Computed values

Formula	Space group	Method	Calculated least direct gap [eV]	Density [g/cm³]	Energy above competing phases [meV/atom]
trigonal BaSr2F6	P-3m1	hybrid DFT (HSE06)	8.87	4.49	14